| formula | space group | case | measured | method | remark | result |
|---|---|---|---|---|---|---|
| rhombohedral GaFeBi2O6 | R3, No. 146 | - | - | r2SCAN meta-GGA | - | net moment 0.50 μB per atom |
| orthorhombic Ti2ZrHfO8 | Pmmm, No. 47 | - | - | r2SCAN meta-GGA | - | theoretical smallest direct gap 2.298 eV |
| tetragonal ordered Zr0.25Ti0.75O2 | P-4m2, No. 115 | at 12 GPa | - | DFT-LDA | - | theoretical smallest direct gap 2.180 eV |
| tetragonal VTa4N5 | I4/m, No. 87 | - | - | DFT (PBEsol) | - | net moment 0.13 μB per atom |
| monoclinic Al2ZnSe2Te2 | C2, No. 5 | - | - | HSE06@PBE | - | theoretical smallest direct gap 2.208 eV |
| cubic rubidium sulphide | - | at 2 GPa | - | HSE06@PBE | - | theoretical band gap 3.21 eV |
| orthorhombic TaTiSi2 | Pmm2, No. 25 | on the lattice of TiMoSi2 | - | r2SCAN meta-GGA | - | mean distance to the nearest neighbour 2.603 Å; mean distance from the Ta site to its 12 nearest neighbours 2.777 Å |
| trigonal AgAlTe2 (silver aluminium telluride) | P-3m1, No. 164 | +3% biaxial strain in the (0001) plane, other dimensions held | - | PET-OMat-S (machine-learned potential) | without LO-TO splitting | top optical phonon 248 cm⁻¹ |
| CdBiO2Cl | P21/m | +0.5% uniaxial strain along [001] | - | MACE-MPA-0+D3(BJ) (machine-learned potential) | - | energy relative to the unstrained cell 0.112 meV/atom; uniaxial stress, positive in tension 0.373 GPa |
| orthorhombic NiGe | Pnma | +2.4% uniaxial strain along [100], other dimensions held | - | DFT (PBEsol) | - | mean distance to the nearest neighbour 2.340 Å; shortest distance from Ge to its first shell of neighbours 2.340 Å; longest distance from Ge to its first shell of neighbours 2.498 Å |
| CSi7 | Amm2 | at 1.5 GPa | - | LAK | - | density of states within about 0.2 eV of the Fermi level 0.041 states/eV per atom |
| trigonal Al2LuLaO6 | P-3m1, No. 164 | - | - | SevenNet-l3i5 (machine-learned potential) | - | bulk modulus 162 GPa |
| AgPd2Ge | Fm-3m | on the lattice of LiPd2Ge | - | r2SCAN meta-GGA | - | density of states within about 0.2 eV of the Fermi level 0.353 states/eV per atom; mean Fermi velocity 9.433 10⁵ m/s |
| SnSiO4 | I41md | -0.5% uniaxial strain along [001] | - | DFT (PBE) | - | mean electron mass 0.27 electron masses |
| InGaSe2 | Pm | - | - | PET-MAD-S 1.6+D3(BJ) (machine-learned potential) | - | energy of formation -0.67 eV per atom |
| trigonal AlGaCO | P3m1, No. 156 | +1.2% uniaxial strain along [0001] | - | DFT (PBEsol) | - | lattice constant a 3.272 Å; lattice constant c 5.085 Å; density 4.392 g/cm³; mean distance to the nearest neighbour 1.939 Å; shortest distance from C to its first shell of neighbours 1.925 Å; longest distance from C to its first shell of neighbours 1.943 Å |
| rutile titania | - | +1.5% biaxial strain in the (001) plane | unstrained TiO2 (rutile, P42/mnm): smallest direct gap 3.2 eV | GW (G₀W₀@PBE) | - | theoretical smallest direct gap 3.279 eV |
| orthorhombic MgBaTe2O7 | Ama2, No. 40 | +1.5% uniaxial strain along [100] | - | DFT (PBE) | - | mean electron mass 1.16 electron masses |
| hexagonal MoTaS4 | P-6m2, No. 187 | -2.4% biaxial strain in the (0001) plane | - | DFT (PBE) | - | density of states within about 0.2 eV of the Fermi level 0.384 states/eV per atom |
| monoclinic Sn3GeSi2N8 | Pm, No. 6 | -1% biaxial strain in the (100) plane | - | DFT (PBE) | - | volume 13.6 Å³ per atom |
| trigonal GaInSc2O6 | P-3m1, No. 164 | -0.75% uniaxial strain along [0001] | - | DFT (PBE) | - | lattice constant a 3.407 Å; lattice constant c 12.50 Å; density 4.897 g/cm³; mean distance to the nearest neighbour 2.082 Å; shortest distance from In to its first shell of neighbours 2.236 Å; longest distance from In to its first shell of neighbours 2.236 Å |
| monoclinic Pb7S6Se | C2/m, No. 12 | +2% uniaxial strain along [001], other dimensions held | - | r2SCAN meta-GGA | - | theoretical smallest direct gap 0.744 eV |
| MgHfHg6 | P-6m2 | -0.75% uniaxial strain along [0001] | - | DFT (PBE) | - | density of states within about 0.2 eV of the Fermi level 0.501 states/eV per atom; energy relative to the unstrained cell 0.162 meV/atom; uniaxial stress, positive in tension -0.296 GPa |
| cubic ordered Sn0.5Ge0.5 | F-43m, No. 216 | +1.5% shear strain between [110] and [001] | - | PBE+SOC | - | density of states within about 0.2 eV of the Fermi level 0.059 states/eV per atom |
| trigonal Fe3LaO6 | P3m1, No. 156 | - | - | DFT (PBEsol) | not the ground state | net moment 1.46 μB per atom |
| trigonal PbGe2 | P-3m1, No. 164 | - | - | DFT-LDA | - | energy of formation 0.17 eV per atom |
| monoclinic AlIn3N2As2 | C2, No. 5 | - | - | PET-OMAD-S (machine-learned potential) | - | volume 19.4 Å³ per atom |
| hexagonal SiO2 (silicon dioxide) | P6222, No. 180 | - | - | r2SCAN meta-GGA | doubtful: it includes the strain energy of another functional's geometry | energy relative to the Cc structure 1.19 meV/atom |
| TaMoSe2Te2 | P-6m2 | +1.2% biaxial strain in the (0001) plane | - | rev-vdW-DF2 | - | strain normal to the (0001) plane -0.839 % |
| monoclinic Sn4CuAu3 | P2/m, No. 10 | -3% uniaxial strain along [001], other dimensions held | - | r2SCAN meta-GGA | - | density of states within about 0.2 eV of the Fermi level 0.307 states/eV per atom; energy relative to the unstrained cell 7.927 meV/atom; uniaxial stress, positive in tension -3.849 GPa |
| orthorhombic Pb3Si5 | Pmm2, No. 25 | - | - | DFT (PBEsol) | - | density of states within about 0.2 eV of the Fermi level 0.279 states/eV per atom |
| monoclinic AlGa2BN4 | Pm, No. 6 | - | - | SevenNet-l3i5 (machine-learned potential) | - | volume 9.9 Å³ per atom |